## Ni2AlO4 (space group P4332)
DFT (r2SCAN) results
heat of formation: -1.9 eV atom⁻¹